Simulation summary

With GFN1-xTB (tight binding), we obtain for C1 Ge5 Si10 (P3m1, No. 156) ((0001) in-plane biaxial strain of -1%) an average volume per atom of 21.1 Å³ per atom.
Calculations on ordered Zr0.5Ti0.5Ir2Cu (P4/mmm, No. 123) (under 2 GPa) with DFT-r2SCAN yield an average volume per atom of 14.3 Å³ per atom.